First-principles data

1. m-hafnium oxide, Cr dopant on a Hf site, charge -2, spin 2, about C1 symmetry, nucleus: O with 2 Hf at 1.95 to 1.96 Å, 2.61 Å from the atom with the most spin: r2SCAN on HSE06 geometries quadrupolar coupling constant χ of oxygen-17 0.98 MHz, ∫(ρ↑ − ρ↓) dV over the atom's Voronoi cell 0.027 electrons